Simulation summary

formula & symmetry & theory & result \\
\hline
IrPt2NiSi2 & R-3m, No. 166 & LAK & N(E) within ~0.2 eV of EF 0.561 states/eV per atom \\
ordered CdSe0.5Te0.5 & P3m1, No. 156 & PBE & formation energy from the elements -0.53 eV atom⁻¹ \\